a vacancy of O at the 180° domain wall on (010) in polar orthorhombic (Pca21) ZrO2, with the tetragonal pattern kept and the polar layers in register, charge 0, defect at (0.25, 0.25, 0.25) of the non-polar parent's cell, 4-fold O site, one defect per 54 Å² of wall, wall moving with oxygen staying in its cation tetrahedron by LDA on r²SCAN+rVV10 geometries (remark: not checked against measurements; may be far too low, as this method favours a form midway through the step) → energy barrier for the DW to step through the point defect, easy direction of motion 0.104 eV, energy barrier for the DW to step through the point defect, hard direction of motion 0.104 eV, DW migration barrier, defect-free, same wall area 0.174 eV
a vacancy of O at the 180° domain wall on (010) in polar orthorhombic (Pca21) HfO2, with the tetragonal pattern reversed and the polar layers in register, which is locally Pbca, at -2% biaxial strain across the polar axis, charge +2, defect at (0.25, 0.75, 0.25) of the non-polar parent's cell, 3-fold O site, one defect per 52 Å² of wall, wall moving with oxygen crossing the cation plane by r²SCAN+rVV10 (remark: not checked against measurements; uncorrected for its images' field, which can attract the wall) → energy barrier for the DW to step through the point defect, easy direction of motion 0.907 eV, energy barrier for the DW to step through the point defect, hard direction of motion 1.009 eV, overall barrier to wall passage through the defect, lower-barrier direction 1.069 eV, largest overall uphill energy for the domain wall to get past the defect, harder of the two directions 1.069 eV
H⁺ bonded to O at the (110) 180° domain wall in tetragonal PbTiO3, under SrTiO3 epitaxial constraint on a and b, charge state +1, defect at (0.5, 0.5, 0) in paraelectric-cell coordinates, wall area per defect 91 Å² by HSE06 on r²SCAN+rVV10 geometries (remark: not checked against measurements; uncorrected for its images' field, which can attract the wall; may not be converged with the cell's length) → energy barrier for the DW to step through the point defect, easy direction of motion 0.080 eV, energy barrier for the DW to step through the point defect, hard direction of motion 0.082 eV, overall barrier to wall passage through the defect, lower-barrier direction 0.615 eV, largest overall uphill energy for the domain wall to get past the defect, harder of the two directions 0.615 eV
Ba in place of Al at the 180° domain wall on (11-20) in wurtzite AlN, the armchair inversion boundary, charge -1, one defect per 107 Å² of wall, wall moving held flat by LDA on r²SCAN+rVV10 geometries (remark: not checked against measurements; uncorrected for its images' field, which can attract the wall) → energy barrier for the DW to step through the point defect, easy direction of motion 2.006 eV, energy barrier for the DW to step through the point defect, hard direction of motion 2.006 eV, overall barrier to wall passage through the defect, lower-barrier direction 2.359 eV, largest overall uphill energy for the domain wall to get past the defect, harder of the two directions 2.360 eV
Cr_Ga substitutional defect at the 180° DW on (21-30) in wz-GaN, IDB* with kinks 2.5 u.c. apart, migration step = shift of the existing kinks, q = 0, A_wall = 87 Å² per defect by r²SCAN on r²SCAN+rVV10 geometries (remark: not checked against measurements) → energy barrier for the DW to step through the point defect, easy direction of motion 0.953 eV, energy barrier for the DW to step through the point defect, hard direction of motion 0.967 eV, overall barrier to wall passage through the defect, lower-barrier direction 1.415 eV, largest overall uphill energy for the domain wall to get past the defect, harder of the two directions 1.417 eV, DW migration barrier, defect-free, same wall area 1.135 eV